According to SevenNet-0 (machine-learned potential), MgHgO2 [Pmn21] has a mean atomic volume of 15.0 A^3/atom.